DFT results

* substitutional N on the O site plus added F near the a-SiO₂/a-InGaZnO₄ heterointerface (interface model 2), in the amorphous InGaZnO₄, 6.4 Å away from interface 1: HISS (remark: one site in one model; shallow levels aren't counted; a nearby site is lower; a lower state of another sort isn't counted; includes a wider rearrangement of the stack; its depth differs with its charge) lowest-formation-energy charge state with the Fermi level at the valence band edge of amorphous InGaZnO₄ 4 e, stable charge q with the Fermi energy at the amorphous InGaZnO₄ conduction-band edge -2 e